Computed values

C₄H₉NO₃ (P2₁2₁2₁) | r²SCAN+rVV10 | mean Bader basin volume (C): 6.9 Å³ | mean Bader basin volume (H): 4.4 Å³ | mean Bader basin volume (O): 16.2 Å³ | mean Bader basin volume (N): 12.4 Å³
YZrGe (yttrium zirconium germanide) (P4/nmm) | r²SCAN | mean Bader basin volume (Y): 17.4 Å³ | mean Bader basin volume (Zr): 19.6 Å³ | mean Bader basin volume (Ge): 32.6 Å³